Computed values

[r2SCAN+rVV10//rev-vdW-DF2] surface reaction AlCl₃* → AlCl₂* + Cl* on aluminum-terminated Al₃Ta(110) precovered with 8.6 CH₃/nm², surface cell area 1.4 nm² (remark: the same calculation in rev-vdW-DF2 missed its lab check on clean surfaces' barriers; the layer has a lower arrangement that the search missed; no saddle was found on the path; it binds differently on the clean surface): energy of the proposed path's top less that on the clean surface, both relative to the gas = 2.43 eV
[optB88-vdW//rev-vdW-DF2] elementary step Ni(CH₂CHCH₂)₂* → Ni(CH₂CHCH₂)* + CH₂CHCH₂* on NiSi(111) (Ni/Si termination) precovered with 2.6 N(CH₃)₂ per nm², surface cell area 1.16 nm² (remark: the same calculation in rev-vdW-DF2 missed its lab check on clean surfaces' barriers; the layer rearranges into a higher form than its reference, and a lower one may exist; no saddle was found on the path; it binds differently on the clean surface): energy of the proposed path's top less that on the clean surface, both relative to the gas = 1.30 eV
[r2SCAN+rVV10//rev-vdW-DF2] the reaction Ru(dmbd)(CO)3* → Ru(CO)3* + dmbd* on Al-terminated RuAl(100) precovered with 22.3 Ru per nm², 1.61 nm² cell, dmbd: 2,3-dimethylbutadiene (remark: the same calculation in rev-vdW-DF2 missed its lab check on clean surfaces' barriers; the surface itself rearranges; may include the slab's own magnetism; the layer rearranges into a higher form than its reference, and a lower one may exist; the search may have missed a lower arrangement of the layer; no saddle was found on the path; it binds differently on the clean surface; the clean surface's value is doubtful): energy of the proposed path's top less that on the clean surface, both relative to the gas = -4.47 eV